First-principles data

monoclinic In3Pt7 (C2/m) by SevenNet-0 (machine-learned potential) → shear modulus (Hill average) 30.93 GPa, Young's modulus (Hill average) 87.78 GPa, Poisson's ratio (Hill average) 0.419, longitudinal speed of sound in a polycrystal 3.645 km/s, transverse speed of sound in a polycrystal 1.362 km/s, elastic Debye temperature 178.9 K
rhombohedral Al3Ga2In2As7 (R3m) by PET-OMat-S (machine-learned potential) → shear modulus (Hill average) 33.14 GPa, Young's modulus (Hill average) 83.59 GPa, elastic constant C11 107.2 GPa, elastic constant C12 35.96 GPa, elastic constant C13 29.99 GPa, elastic constant C33 118.6 GPa
monoclinic AgTa5 (C2/m) by PET-OMAD-S (machine-learned potential) → shear modulus (Hill average) 48.55 GPa, Young's modulus (Hill average) 133.8 GPa, Poisson's ratio (Hill average) 0.378, longitudinal speed of sound in a polycrystal 3.935 km/s, transverse speed of sound in a polycrystal 1.744 km/s, elastic Debye temperature 225.5 K
MnNi6Cu (P4/mmm) by MACE-MPA-0 (machine-learned potential) → shear modulus (Hill average) 87.07 GPa, Young's modulus (Hill average) 224.5 GPa, elastic constant C11 253.4 GPa, elastic constant C12 146.8 GPa, elastic constant C13 139.5 GPa, elastic constant C33 242.4 GPa
tetragonal Ni3PdPt3Fe7 (P4mm) by PET-OMat-S (machine-learned potential) → shear modulus (Hill average) 98.65 GPa, Young's modulus (Hill average) 249.7 GPa, elastic constant C11 351.8 GPa, elastic constant C12 46.84 GPa, elastic constant C13 133.5 GPa, elastic constant C33 264.9 GPa
Mg2Cd3S5 (I-4m2) by r²SCAN → shear modulus (Hill average) 18.52 GPa, Young's modulus (Hill average) 50.38 GPa, elastic constant C11 91.72 GPa, elastic constant C12 36.30 GPa, elastic constant C13 53.24 GPa
tetragonal Zn2SeO (P-4m2) by MACE-MPA-0 (machine-learned potential) → shear modulus (Hill average) 28.02 GPa, Young's modulus (Hill average) 75.31 GPa, elastic constant C11 135.4 GPa, elastic constant C12 53.50 GPa, elastic constant C13 66.94 GPa, elastic constant C33 88.75 GPa
trigonal ZnCd2Se3 (P3m1) by MACE-MPA-0 (machine-learned potential) → shear modulus (Hill average) 15.07 GPa, Young's modulus (Hill average) 40.53 GPa, elastic constant C11 67.22 GPa, elastic constant C12 32.12 GPa, elastic constant C13 28.40 GPa, elastic constant C33 80.00 GPa